## Lu₂O₂(CO₃) [#15], (112̄) slab
r²SCAN results
E_vac − E_VBM: 6.47 eV

## mercury beryllium telluride HgBe₃Te₄ [#186], (213̄0) slab
r²SCAN results
E_vac − E_VBM: 5.39 eV

## yttrium gold aluminum oxide Y₂AuAlO₅ [#187], (112̄0) slab
r²SCAN results
E_vac − E_VBM: 4.48 eV

## barium magnesium hafnium selenide BaMgHfSe₄ [#62], (001) slab
r²SCAN results
E_vac − E_VBM: 4.99 eV

## Sb(SeO₃)F₃ [#12], (001) slab
r²SCAN+rVV10 results
E_vac − E_VBM: 9.15 eV

## TaCoGe [F-43m], (110) surface, no spin
r²SCAN results
E_vac − E_VBM: 4.51 eV

## SiO₂ [#72], (100) slab
r²SCAN results
E_vac − E_VBM: 6.84 eV
expt.: SiO2 (amorphous): ionisation energy 9.4 eV

## Rb₂TiO₂(OH)₂ [#15], (011) slab
r²SCAN results
E_vac − E_VBM: 4.68 eV

## Cs₂Li₂SiO₄ [#2], (001) slab
r²SCAN results
E_vac − E_VBM: 2.73 eV

## vanadium oxide V₂O₅ [#12], (001) slab
r²SCAN results
E_vac − E_VBM: 8.96 eV

## bismuth copper oxide BiCuO₂ [#11], (001) slab
r²SCAN+U+rVV10 results
E_vac − E_VBM: 4.80 eV

## barium bismuth oxide BaBi₂O₄ [#15], (101̄) slab
r²SCAN+U results
E_vac − E_VBM: 4.94 eV